Calculated properties

Crystal  Symmetry  System  Theory  Remark  Result
Ca₄MgTe₅  R-3m  -  PET-MAD-S 1.6 (machine-learned potential)  without LO-TO splitting  highest Γ-point phonon frequency 250 cm^-1
CdHg₂STe₂  Imm2  -  rSCAN  doubtful: it includes the strain energy of another functional's geometry  heat of formation -0.33 eV per atom
Ba₃Sr  C2/m  -  DFT (PBEsol)  doubtful: it relaxed to a cell whose proportions differ from the given one's by over 8%  density of states within about 0.2 eV of the Fermi energy 1.676 states/eV per atom
Nb₂VCr  Cmmm  -  r2SCAN meta-GGA  -  atomic volume 15.2 Å3/atom
Ti2TaIr  P4/mmm  -  PET-OMAD-S (machine-learned potential)  -  atomic volume 15.6 Å3/atom
RbK₂I₃  Immm  barium substituting for potassium (Ba_K), 1 in 10  r2SCAN+SOC  doubtful: it includes the strain energy of another functional's geometry  substitution energy 0.98 eV
W2Pt4Ni3  C2/m  (100) surface, 8.1 Å film  r2SCAN meta-GGA  -  average distance from each atom to its closest neighbor 2.514 Å; film thickness (nucleus to nucleus) 6.646 Å; minimum nearest-neighbour distance 2.473 Å
W3MoSe3Te5  Cm  neutral Se vacancy (site 2 of 3), 24-atom cell, from the pure elements  rVV10  -  formation energy 3.05 eV